Simulation summary

CCSD(T)//ωB97X-D3(BJ) gives the dissociative attachment process e + ZnH(CF3) → H⁻ + Zn(CF3) in the gas phase (remark: not checked against measurements) a thermochemical threshold at 0 K of 2.68 eV.
B2GP-PLYP-D3(BJ)//ωB97X-D3(BJ) gives the gas-phase reaction e + Si(NCO)3 → NCO⁺ + Si(NCO)2 + 2e (remark: not checked against measurements) a thermochemical threshold at 0 K of 15.12 eV.
ωB97M-V//ωB97X-D3(BJ) predicts that the gas-phase dissociative ionization e⁻ + PCl2(NEtMe) → PCl2 + NEtMe⁺ (rearranged) + 2 e⁻ (remark: not checked against measurements) has a thermochemical threshold at 0 K of 8.30 eV.
B2GP-PLYP-D3(BJ)//ωB97X-D3(BJ) predicts that NH2⁻ formation from MgCl(NH2) by gas-phase DEA with loss of neutral MgCl (remark: not checked against measurements) has a thermochemical threshold at 0 K of 2.84 eV.
r2SCAN-D4//ωB97X-D3(BJ) predicts that the gas-phase dissociative electron attachment e⁻ + GaH(NEtMe) → GaH + NEtMe⁻ (remark: not checked against measurements) has a thermochemical threshold at 0 K of 1.18 eV.
CCSD(T)//ωB97X-D3(BJ) predicts that dissociative electron attachment to gas-phase SeOF3 yielding SeF3⁻ + O (remark: not checked against measurements) has a thermochemical threshold at 0 K of -0.52 eV.
B2GP-PLYP-D3(BJ)//ωB97X-D3(BJ) predicts that the gas-phase ion-pair dissociation e⁻ + TiCl3(NSi2H6) → TiCl2(NSi2H6)⁺ (rearranged) + Cl⁻ + e⁻ (remark: not checked against measurements) has a thermochemical threshold at 0 K of 7.82 eV.
PBE0-D3(BJ)//ωB97X-D3(BJ) gives the gas-phase dissociative ionization e⁻ + Et2O → OEt⁺ (rearranged) + C2H5 + 2 e⁻ (parent molecule: diethyl ether) a thermochemical threshold at 0 K of 9.77 eV.
r2SCAN-D4//ωB97X-D3(BJ) predicts that the gas-phase dissociative ionization e⁻ + HNMe2 → CH2NHMe + H⁺ + 2 e⁻ (parent molecule: dimethylamine) has a thermochemical threshold at 0 K of 17.29 eV.
ωB97M-V//ωB97X-D3(BJ) gives the gas-phase dissociative electron attachment e⁻ + SnH3(OSiMe3) → SnH2(OSiMe3) + H⁻ (remark: not checked against measurements) a thermochemical threshold at 0 K of 2.38 eV.
B2GP-PLYP-D3(BJ)//ωB97X-D3(BJ) predicts that the gas-phase dissociative ionization e⁻ + Hf(EtCp) → Hf⁺ + EtCp + 2 e⁻ (remark: not checked against measurements; spin-contaminated; an atom's spin-orbit lowering may be too small) has a thermochemical threshold at 0 K of 10.78 eV.
B2GP-PLYP-D3(BJ)//ωB97X-D3(BJ) predicts that the gas-phase dissociative ionization e⁻ + Pd(allyl)F → Pd(allyl)⁺ + F + 2 e⁻ (remark: not checked against measurements) has a thermochemical threshold at 0 K of 10.74 eV.
PBE0-D3(BJ)//ωB97X-D3(BJ) gives dissociative electron attachment to gas-phase VBr2 yielding VBr⁻ + Br (remark: not checked against measurements; a ground state's spin is unsure) a thermochemical threshold at 0 K of 3.05 eV.
PBE0-D3(BJ)//ωB97X-D3(BJ) gives the gas-phase ion-pair formation e⁻ + SiI(OMe)3 → Si(OMe)3⁺ + I⁻ + e⁻ (remark: not checked against measurements) a thermochemical threshold at 0 K of 6.77 eV.
r2SCAN-D4//ωB97X-D3(BJ) gives dissociative electron attachment to gas-phase MgI yielding I⁻ and Mg (remark: not checked against measurements) a thermochemical threshold at 0 K of -0.78 eV.
r2SCAN-D4//ωB97X-D3(BJ) predicts that the gas-phase dissociative electron attachment e⁻ + YOBr → YBr⁻ + O (remark: not checked against measurements) has a thermochemical threshold at 0 K of 6.12 eV.
PBE0-D3(BJ)//ωB97X-D3(BJ) predicts that the dissociative attachment process e + Ta(GeH3)Cl4 → Cl⁻ + Ta(GeH3)Cl3 in the gas phase (remark: not checked against measurements) has a thermochemical threshold at 0 K of 0.35 eV.
r2SCAN-D4//ωB97X-D3(BJ) predicts that the gas-phase dissociative ionization e⁻ + Ta(NtBu)(NH2) → Ta(NtBu)⁺ + NH2 + 2 e⁻ (remark: not checked against measurements; a ground state's spin is unsure) has a thermochemical threshold at 0 K of 10.80 eV.
B2GP-PLYP-D3(BJ)//ωB97X-D3(BJ) gives the gas-phase dissociative ionization e⁻ + Rh(EtCp)2 → Rh(EtCp) + EtCp⁺ + 2 e⁻ (remark: not checked against measurements; a ground state's spin is unsure) a thermochemical threshold at 0 K of 12.06 eV.
PBE0-D3(BJ)//ωB97X-D3(BJ) predicts that the gas-phase dissociative electron attachment e⁻ + CaH2 → CaH + H⁻ (remark: not checked against measurements) has a thermochemical threshold at 0 K of 1.78 eV.
r2SCAN-D4//ωB97X-D3(BJ) predicts that the gas-phase dissociative electron attachment e⁻ + RuOCl2 → RuOCl + Cl⁻ (remark: not checked against measurements; a ground state's spin is unsure) has a thermochemical threshold at 0 K of 0.06 eV.
ωB97M-V//ωB97X-D3(BJ) gives the gas-phase dissociative ionization e⁻ + SiPhCl2 → SiCl2⁺ + Ph + 2 e⁻ (remark: not checked against measurements) a thermochemical threshold at 0 K of 11.96 eV.
ωB97M-V//ωB97X-D3(BJ) predicts that the appearance of H⁺ from gaseous CH2BrI under electron impact (co-products: CHBrI + 2 e⁻) has a thermochemical threshold at 0 K of 17.57 eV.
r2SCAN-D4//ωB97X-D3(BJ) predicts that the appearance of F⁺ from gaseous CHF2CF2CHF2 under electron impact (co-products: CHF2CFCHF2 + 2 e⁻) (parent molecule: 1,1,2,2,3,3-hexafluoropropane) has a thermochemical threshold at 0 K of 22.38 eV.